DFT results

Calculations on the reaction [C6H6N]* + Mo(cht)(CO)3 → [C6H6N]Mo(cht)(CO)2* + CO (Mo(cht)(CO)3 = tricarbonyl(cycloheptatriene)molybdenum) at a full inhibitor layer of aniline (bound by aniline + OH* → C6H6N* + H2O; 4.5 per nm²) on amorphous Al2O3 surface with an OH density of 7.2 nm⁻² (1.11 nm² periodic slab, gas held at 10 Pa) with transition-state theory on HSE06-D3(BJ)//r2SCAN+rVV10 (remark: not checked against measurements; from a constrained structure, not a true saddle; one patch of a glass that a learned potential made; the slab has a lower form; with estimated vibrations) yield an Arrhenius activation energy at 250 °C, relative to the adsorbed state of 5.95 eV, a log10 of the forward rate constant from the adsorbed state (s⁻¹) at 250 °C of -45.5 and a log10 of the reaction probability at 250 °C of -58.4.

With transition-state theory on HSE06-D3(BJ)//r2SCAN+rVV10, we obtain for the reaction O-H* + Si(nPr)(OMe)3 → O-Si(nPr)(OMe)2* + MeOH (Si(nPr)(OMe)3 = trimethoxy(propyl)silane) on amorphous TiO2 with 4.1 OH per nm² (1.46 nm² cell, gas at 10 Pa) (remark: r2SCAN+rVV10 missed its lab check on sticking probabilities; one patch of a glass that a learned potential made; the saddle covers only part of the step; the saddle may be that of another motion; with estimated vibrations) an Arrhenius activation energy at 250 °C, relative to the adsorbed state of 0.61 eV, a log10 of the forward rate constant from the adsorbed state (s⁻¹) at 250 °C of 4.9, a log10 of the reverse rate constant in s⁻¹ at 250 °C of 12.3 and a log10 of the reaction probability at 250 °C of -2.3.

Calculations on the reaction butanal → C4H8O* (in which the surface's Si-N bond parts) on amorphous Si3N4 with 4.3 NH2 and 4.3 NH per 100 Å² of surface (1.16 nm² periodic slab, gas held at 10 Pa) with transition-state theory on r2SCAN+rVV10 (remark: this method missed its lab check on sticking probabilities; its edge-sharing tetrahedra may be unusually reactive; one patch of a glass that a learned potential made; the slab has a lower form) yield an Arrhenius activation energy at 250 °C, relative to the adsorbed state of 0.81 eV, a log10(A / s⁻¹) for the reaction from the adsorbed state at 250 °C of 11.2, a log10 of the forward rate constant from the adsorbed state (s⁻¹) at 250 °C of 3.4, a log10 of the reverse rate constant in s⁻¹ at 250 °C of -3.1 and a log10(forward TOF / s⁻¹) at 250 °C, without the back reaction of -3.4.

With transition-state theory on r2SCAN+rVV10, we obtain for the reaction Ru(tmm)(CO)3 → Ru(tmm)(CO)2* + CO (Ru(tmm)(CO)3 = tricarbonyl(trimethylenemethane)ruthenium) at a full inhibitor layer of 1,3-dimethylimidazol-2-ylidene (bound by IMe + H* → C5H9N2*; 0.7 per nm²) on methyl-terminated amorphous SiO2 with residual OH (2.8 Si-CH3 and 1.4 OH per nm²), a model of SiOCH (1.45 nm² periodic slab, gas held at 10 Pa) (remark: not checked against measurements; an unconfirmed saddle; one patch of a glass that a learned potential made; the slab may have a lower form; with estimated vibrations) an Arrhenius activation energy at 250 °C, relative to the adsorbed state of 1.66 eV, a log10(A / s⁻¹) for the reaction from the adsorbed state at 250 °C of 13.1, a log10 of the forward rate constant from the adsorbed state (s⁻¹) at 250 °C of -2.9, a log10 of the reverse rate constant in s⁻¹ at 250 °C of 9.2 and a log10 of the reaction probability at 250 °C of -16.2.

With transition-state theory on optB88-vdW//r2SCAN+rVV10, we obtain for the reaction HfCp(NMe2)3 → C11H22HfN3* + H* (by C-H scission; HfCp(NMe2)3 = (cyclopentadienyl)tris(dimethylamido)hafnium) at a full inhibitor layer of pyridine (bound by pyridine → C5H4N* + ½ H2; 4.7 per nm²) on bare W(110) (1.48 nm² cell, gas at 10 Pa) (remark: not checked against measurements; with estimated vibrations) an Arrhenius activation energy at 250 °C, relative to the adsorbed state of 3.00 eV, a log10 of the forward rate constant from the adsorbed state (s⁻¹) at 250 °C of -20.7 and a log10 of the reaction probability at 250 °C of -32.4.

With transition-state theory on optB88-vdW//r2SCAN+rVV10, we obtain for the reaction [C6H5N]H* + Hf(NMe2)4 → [C6H5N]Hf(NMe2)3* + HNMe2 (Hf(NMe2)4 = tetrakis(dimethylamido)hafnium) at a full inhibitor layer of aniline (bound by aniline + OH* → C6H6N* + H2O; 4.3 per nm²) on amorphous InGaZnO4 surface with an OH density of 6.9 nm⁻² (1.16 nm² periodic slab, gas held at 10 Pa) (remark: not checked against measurements; a higher saddle may lie on the way; from a constrained structure, not a true saddle; one patch of a glass that a learned potential made; the slab has a lower form; with estimated vibrations) an Arrhenius activation energy at 250 °C, relative to the adsorbed state of 3.05 eV, a log10 of the forward rate constant from the adsorbed state (s⁻¹) at 250 °C of -19.9 and a log10 of the reaction probability at 250 °C of -29.8.

With transition-state theory on rev-vdW-DF2//r2SCAN+rVV10, we obtain for the reaction O-H* + BCl3 → O-BCl2* + HCl on amorphous Si2N2O (1.7 NH2/nm², 3.4 OH/nm², 3.4 NH/nm²) (1.18 nm² periodic slab, gas held at 10 Pa) (remark: this method missed its lab check on sticking probabilities; a lower path may exist; a proton moves first, over the path's highest saddle; includes a surface proton's move; its edge-sharing tetrahedra may be unusually reactive; one patch of a glass that a learned potential made; the slab has a lower form) an Arrhenius activation energy at 250 °C, relative to the adsorbed state of 0.24 eV and a log10 of the forward rate constant from the adsorbed state (s⁻¹) at 250 °C of 10.9.

Calculations on the reaction O-H* + MoF6 → O-MoF5* + HF on amorphous Ta2O5 with 4.7 OH per nm² (1.27 nm² cell, gas at 10 Pa) with transition-state theory on optB88-vdW//r2SCAN+rVV10 (remark: r2SCAN+rVV10 missed its lab check on sticking probabilities; a lower path may exist; a proton moves first, over the path's highest saddle; includes a surface proton's move; one patch of a glass that a learned potential made; other bonds change too; the slab has a lower form) yield an Arrhenius activation energy at 250 °C, relative to the adsorbed state of 0.05 eV and a log10 of the forward rate constant from the adsorbed state (s⁻¹) at 250 °C of 12.6.

Calculations on the reaction AlCl3 → AlCl2* + Cl* on clean ruthenium (0001) surface (1.01 nm² periodic slab, gas held at 10 Pa) with transition-state theory on r2SCAN+rVV10 (remark: this method missed its lab check on sticking probabilities) yield an Arrhenius activation energy at 250 °C, relative to the adsorbed state of 0.03 eV, a log10(A / s⁻¹) for the reaction from the adsorbed state at 250 °C of 12.5, a log10 of the forward rate constant from the adsorbed state (s⁻¹) at 250 °C of 12.2, a log10 of the reverse rate constant in s⁻¹ at 250 °C of 9.7 and a log10(forward TOF / s⁻¹) at 250 °C, without the back reaction of 4.3.

Calculations on the reaction MoO2Cl2 → MoO2Cl2* (between the inhibitors) at a full inhibitor layer of aniline (bound by aniline → C6H6N* + ½ H2; 4.5 per nm²) on bare TiN(100) (1.78 nm² cell, gas at 10 Pa) with transition-state theory on optB88-vdW//r2SCAN+rVV10 (remark: not checked against measurements; from a constrained structure, not a true saddle; its electronic state is in doubt; the top may be a constrained point on the way into the layer; with estimated vibrations) yield an Arrhenius activation energy at 400 °C, relative to the adsorbed state of 1.21 eV and a log10 of the forward rate constant from the adsorbed state (s⁻¹) at 400 °C of 3.1.

Calculations on the reaction RuO4 → RuO3* + O* at a full inhibitor layer of 3-hexyne (bound by hexyne → C6H9* + ½ H2; 2.7 per nm²), less one molecule per cell, on clean copper (111) surface (1.48 nm² periodic slab, gas held at 10 Pa) with transition-state theory on rev-vdW-DF2//r2SCAN+rVV10 (remark: not checked against measurements; with estimated vibrations) yield an Arrhenius activation energy at 250 °C, relative to the adsorbed state of 0.12 eV, a log10 of the forward rate constant from the adsorbed state (s⁻¹) at 250 °C of 12.0, a log10 of the reverse rate constant in s⁻¹ at 250 °C of 10.9 and a log10(forward TOF / s⁻¹) at 250 °C, without the back reaction of 4.3.

With transition-state theory on optB88-vdW//r2SCAN+rVV10, we obtain for the reaction MoCl5 → MoCl4* + Cl* at a full inhibitor layer of pyridine (bound by pyridine → C5H4N* + H*; 3.8 per nm²), less one molecule per cell, on clean (001) surface of C54-TiSi2 (1.57 nm² periodic slab, gas held at 10 Pa) (remark: not checked against measurements; the inhibitors move aside, over an unknown barrier; the slab has a lower form; with estimated vibrations) an Arrhenius activation energy at 400 °C, relative to the adsorbed state of 0.18 eV, a log10 of the forward rate constant from the adsorbed state (s⁻¹) at 400 °C of 11.9 and a log10 of the reaction probability at 400 °C of 0.0.